Calculated properties

Q: What does DFT (r2SCAN) give for Pd3Ag2Au4 in C2/m?
A: The absorption of a small sphere in water (400 to 700 nm) is 21 μm²/μm³ and the absorption of a small sphere in water (700 to 1350 nm) is 5.9 μm²/μm³.